LiBiO3 [R-3c], +1% biaxial strain in the (0001) plane | GGA-PBE | (0001) out-of-plane strain: -0.878 %
NbPt2S2Te4 [P3m1], +2% biaxial strain in the (0001) plane | PBE+D3(BJ) | (0001) out-of-plane strain: -2.586 %